Computed values

With DD-r2SCANH, we obtain for Au$_{\mathrm{K}}$ in KLaO$_{2}$ (space group P6$_{3}$/mmc) (1-in-8 replacement) a calculated largest eigenvalue gap in the neighborhood of the Fermi level of 6.115 eV and a calculated E$_{LUMO}$ − E$_{HOMO}$ of 6.115 eV.

With HISS+SOC, we obtain for S$_{6}$Sc$_{5}$Y (space group C2/m) an electronic density of states near the Fermi level (within about 0.4 eV) of 0.410 states/eV per atom.

With HSE, we obtain for the (100) surface of Y2Ni2Ga (space group Immm) (4.1 Å film) an E$_{vac}$ − E$_{F}$ of 3.3 eV.

With r²SCAN, we obtain for Ti substituting for Ni in V3Ni (space group Pm-3n) (1 in 8) a substitution energy E$_{sub}$ of 1.0 eV.

With r²SCAN, we obtain for neutral Sb$_{\mathrm{Ga}}$ (site 1 of 3) in ordered In$_{0.25}$Ga$_{0.75}$Sb (space group Pm) (supercell size: 32 atoms) a mean outward relaxation of the nearest neighbours around the defect of 0.266 Å and a maximum host-atom displacement of 0.408 Å.

With r²SCAN, we obtain for Al$_{\mathrm{Ga}}$ in Cu$_{9}$Ga$_{2}$Sc (space group R$\bar{3}$m) (1-in-8 replacement) a substitution energy E$_{sub}$ of -0.4 eV.

With HSE, we obtain for the (100) surface of Au2PdSn (space group I-4m2) (6.1 Å film) (remark: doubtful) an electronic density of states near the Fermi level (within about 0.2 eV) of 0.320 states/eV per atom.

With r2SCAN+D3(BJ)-ATM, we obtain for Al$_{3}$Ca$_{2}$Se$_{6}$ (space group C2/m) an electronic density of states near the Fermi level (within about 0.4 eV) of 0.350 states/eV per atom.

With MACE-MPA-0 (machine-learned potential), we obtain for As substituting for Te (next to 2 Pb and 4 Sn) in PbSn3Te4 (space group Cmmm) (1 in 16) a substitution energy E$_{sub}$ of 0.8 eV.

Calculations on Ba$_{2}$NbO$_{6}$Ta (space group Fm$\bar{3}$m) with GGA-PBEsol yield a bulk modulus B of 186 GPa.

With r²SCAN, we obtain for the (100) surface of NbW4Mo (space group Cmm2) (9.5 Å film) an avg. NN distance r$_{NN}$ of 2.587 Å, a vertical distance between the film's topmost and bottommost nuclei of 8.042 Å and a closest atom–atom distance of 2.450 Å.

Calculations on neutral Hf$_{\mathrm{i}}$ in Hf$_{3}$Pt$_{3}$Ti$_{2}$ (space group P6$_{3}$/mcm) (supercell size: 32 atoms) with GGA-PBEsol yield an electronic density of states near the Fermi level (within about 0.4 eV) of 0.981 states/eV per atom.

With SCAN, we obtain for ordered Rb$_{0.8}$K$_{0.2}$H (11$\bar{2}$0) (space group R$\bar{3}$m) (8.3 Å thick layer) an EA of 0.5 eV.

Calculations on CuLa$_{4}$PdSn$_{8}$ (space group Cm) with BLYP (remark: doubtful: it includes the strain energy of another functional's geometry) yield a ΔH$_{mix}$ relative to La$_{2}$CuSn$_{4}$ (Amm2) and La$_{2}$PdSn$_{4}$ (Amm2) of -3.734 meV per atom.

With HLE16, we obtain for ordered GaP$_{0.4}$Sb$_{0.6}$ (010) (space group Imm2) (10.3 Å thick layer) an ionization potential of 5.9 eV.

Calculations on AgPt$_{2}$Sc$_{4}$Zn (11$\bar{2}$0) (space group R$\bar{3}$m) (7.0 Å thick layer) with GGA-PBEsol yield a surface formation energy of 1.3 J/m^2.

Calculations on neutral V$_{\mathrm{As}}$ (site 3 of 4) in Al$_{5}$As$_{4}$InP$_{2}$ (space group P1) (pure-element reservoirs, 24-atom supercell) with PET-OMat-S+D3(BJ) (machine-learned potential) yield an energy of formation of 3.4 eV.

With r²SCAN, we obtain for Ag$_{\mathrm{Ni}}$ (site 6 of 7) in Co$_{6}$CuNi$_{7}$ (space group P3m1) (14.3% Ag-doped) an electronic density of states near the Fermi level (within about 0.4 eV) of 0.879 states/eV per atom, an electron spin polarization in an energy window around E$_{F}$ of -69.66 % and a maximum spin magnetic moment on a single atom of 2.058 μ_B.

With r²SCAN, we obtain for AlCr$_{2}$Ga$_{11}$Ti$_{2}$ (space group Fmm2) (remark: doubtful: it includes the strain energy of another functional's geometry) a ΔH$_{mix}$ relative to TiCrAl$_{6}$ (P4/mmm) and TiCrGa$_{6}$ (P4/mmm) of -5.391 meV per atom.

Calculations on the (10-10) surface of TiPt2Ga (space group P63/mmc) (7.3 Å film) with GGA-PBEsol yield an E$_{vac}$ − E$_{F}$ of 4.4 eV.

With rVV10, we obtain for Ta$_{3}$Te$_{2}$ (space group I4/mmm) a bulk modulus B of 66 GPa.

Calculations on Ba2N2Cl (space group C2/c) with HSE yield an electronic density of states near the Fermi level (within about 0.4 eV) of 0.174 states/eV per atom.

With optPBE-vdW, we obtain for Cd$_{4}$S$_{5}$Se$_{3}$Sn$_{2}$ (space group Pm) a reciprocal of the direction-averaged inverse hole effective mass of 0.566 m0.

Calculations on Re$_{\mathrm{Si}}$ (site 6 of 8) in 24R-CSi (space group R3m) (4.17% Re-doped) with r2SCAN+D3(BJ) (remark: doubtful: the moment doesn't fit the electron count, so bands are partly filled on this k-mesh) yield a total spin moment per cell of 1.479 μ_B and a maximum spin magnetic moment on a single atom of 0.579 μ_B.

With GGA-PBEsol, we obtain for Ba3PbMg2F12 (space group Amm2) a m$_{e}$* of 1.49 m0.

Calculations on Ta substituting for V in VAl4O7 (space group Cmcm) (1 in 4) with HSE yield a calculated E$_{LUMO}$ − E$_{HOMO}$ of 1.276 eV, a total spin moment per cell of 12 μ_B and a maximum spin magnetic moment on a single atom of 2.442 μ_B.

Calculations on neutral Cu$_{\mathrm{Pd}}$ in Cu$_{5}$Pd$_{4}$ (space group Immm) (supercell size: 27 atoms) with HSE yield an electronic density of states near the Fermi level (within about 0.4 eV) of 0.254 states/eV per atom.

With WC, we obtain for the (100) surface of Mg3S2Se (space group Immm) (9.3 Å film) an EA of 3.7 eV.

With GGA-PBEsol, we obtain for CoGe$_{2}$NiSc (100) (space group I$\bar{4}$m2) (5.7 Å thick layer) an E$_{vac}$ − E$_{F}$ of 4.2 eV.

With HSE, we obtain for Ba$_{2}$Cu$_{2}$HfS$_{5}$ (010) (space group C2/m) (7.8 Å thick layer) (remark: doubtful: it includes the strain energy of another functional's geometry) a surface formation energy of 0.5 J/m^2.

With r²SCAN, we obtain for H$_{\mathrm{O}}$ (site 1 of 4) in GaLa$_{3}$O$_{6}$ (space group Cmc2$_{1}$) (1-in-24 replacement) a substitution energy E$_{sub}$ of 5.5 eV.

Calculations on the (100) surface of YCo2AlC (space group Cmcm) (3.8 Å film) with LDA yield an E$_{vac}$ − E$_{F}$ of 4.0 eV.